First-principles data

Formula, Theory, Remark, E_form [eV atom⁻¹]
non-crystalline As₁₈Se₁₄.₈Te₆₇.₂, r2SCAN+D3, a learned potential made the glass, 0.0936
amorphous Al50Si30Ta20 oxide, DFT (r2SCAN), a learned potential made the glass, -3.001